DFT results

Q: What does r2SCAN+rVV10 give for the reaction O-GaMe2* + glycol → O-GaMe(OCH2CH2OH)* + CH4 (co-reactant's ligand exchange; following O-H* + GaMe3 → O-GaMe2* + CH4; the grafted Ga is bonded to one O and one OH of the surface) on hydroxylated α-cristobalite SiO$_{2}$(101) (single silanols, 4.9 OH/nm²) (1.63 nm² cell) (remark: this method missed its lab check on barriers)?
A: The intrinsic activation energy (adsorbed state to transition state) is 1.26 eV, the barrier height measured from the separated reactants is -0.02 eV and the reverse barrier from the adsorbed products is 1.06 eV.